Within SevenNet-0 (machine-learned potential), Ga4Al2AsSb5 (P3m1) is found to have a lowest optical phonon at the zone centre (negative if imaginary) of 26.44 cm⁻¹.